DFT results

ωB97X-D3(BJ) predicts that gaseous LaCp2Br⁺ (doublet, cation of: bromobis(cyclopentadienyl)lanthanum) has a highest Hirshfeld spin population on one cyclopentadienyl ligand of 0.83 and a Hirshfeld spin population on the Br atom of 0.12.